Calculated properties

[DFT-PBEsol] (010)-oriented CsNbO2F2 surface (space group Pc): E_vac − E_VBM = 4.27 eV
[DFT-r2SCAN] (001)-oriented InSBr surface (space group Pbca): E_vac − E_VBM = 7.48 eV